{"formula": "ErGa3 intermetallic", "sg": "Pm-3m", "xc": "PBEsol", "net magnetic moment [μB per atom]": 0.62}
{"formula": "lanthanum iron oxide (LaFe3O6)", "sg": "P3m1", "xc": "PBEsol", "remark": "not the ground state", "net magnetic moment [μB per atom]": 1.46}
{"formula": "IrCo3 intermetallic", "sg": "P-6m2", "case": "(0001) biaxial strain, ε = +2%", "xc": "revTPSS", "net magnetic moment [μB per atom]": 1.38}
{"formula": "BaSrRuHfO6", "sg": "F-43m", "xc": "PBEsol", "net magnetic moment [μB per atom]": 0.20}
{"formula": "L12 PtNi3", "sg": "Pm-3m", "case": "on the lattice of PtCu3", "xc": "PW91", "net magnetic moment [μB per atom]": 0.64, "measured": "unstrained PtNi3 (Cu3Au type (L1_2), ordered, Pm-3m): saturation moment per atom 0.38 μB (annealed, ordered; extrapolated to 0 K)"}
{"formula": "Fe3Co2Ni intermetallic", "sg": "P4/mmm", "case": "uniaxial strain ∥ [001]: +1%", "xc": "PBE", "net magnetic moment [μB per atom]": 2.03}
{"formula": "half-Heusler DyPtBi", "case": "(001) biaxial strain, ε = +0.5%", "xc": "r²SCAN", "remark": "doubtful: the cells may be in different spin or electronic states, so their differences needn't come from the stated change", "net magnetic moment [μB per atom]": 1.63}
{"formula": "ScCoH2", "sg": "Pmmm", "xc": "LDA", "net magnetic moment [μB per atom]": 0.00}
{"formula": "Mn2Fe3CoNi4", "sg": "P4mm", "xc": "PBE", "net magnetic moment [μB per atom]": 1.28}
{"formula": "ScVAs3I3", "sg": "Pm", "case": "(001) biaxial strain, ε = -1.2%", "xc": "PBE+D3(BJ)", "net magnetic moment [μB per atom]": 0.28}
{"formula": "Fe2ReOsO8", "sg": "P21/m", "xc": "PBE+U", "net magnetic moment [μB per atom]": 0.70}
{"formula": "scandium iron germanide (ScFeGe)", "sg": "P-62m", "case": "FM spin arrangement", "xc": "PBE", "net magnetic moment [μB per atom]": 0.61}
{"formula": "strontium manganese fluoride (SrMnF4)", "sg": "I4/mcm", "xc": "HSE06", "net magnetic moment [μB per atom]": 0.83}
{"formula": "CoCu intermetallic", "sg": "P-6m2", "case": "uniaxial strain ∥ [11-20]: +1.6%", "xc": "PBEsol", "net magnetic moment [μB per atom]": 0.83}
{"formula": "iron zinc oxide (FeZn2O3)", "sg": "C2/c", "xc": "r²SCAN", "net magnetic moment [μB per atom]": 0.00}
{"formula": "MnTaSe2Te2", "sg": "P-6m2", "xc": "rVV10", "remark": "not the ground state", "net magnetic moment [μB per atom]": 0.45}
{"formula": "CeLaCo2Si2", "sg": "P4mm", "case": "+0.5% biaxial strain in the (001) plane", "xc": "PBEsol", "net magnetic moment [μB per atom]": 0.24}
{"formula": "BaCr2P4O14", "sg": "P-1", "xc": "PBE+U", "net magnetic moment [μB per atom]": 0.29}
{"formula": "Fe4Co5Pt intermetallic", "sg": "Cmmm", "case": "uniaxial strain ∥ [001]: -0.5%", "xc": "LDA", "net magnetic moment [μB per atom]": 1.91}
{"formula": "Co5Pt2Cu intermetallic", "sg": "P3m1", "case": "(0001) biaxial strain, ε = +1.5%", "xc": "r²SCAN", "net magnetic moment [μB per atom]": 1.22}
{"formula": "Fe6PtNi", "sg": "P4/mmm", "xc": "PBE", "net magnetic moment [μB per atom]": 2.12}
{"formula": "potassium manganese oxide (K2Mn2O3)", "sg": "P21/c", "case": "(100) biaxial strain, ε = -1.5%", "xc": "PBE", "net magnetic moment [μB per atom]": 1.43}
{"formula": "ordered Ta0.5Nb0.5VO4", "sg": "P-1", "case": "FM spin arrangement", "xc": "PBE", "net magnetic moment [μB per atom]": 0.33}
{"formula": "FeCo2 intermetallic", "sg": "C2/m", "case": "(001) biaxial strain, ε = +1.5%", "xc": "PW91", "net magnetic moment [μB per atom]": 1.94}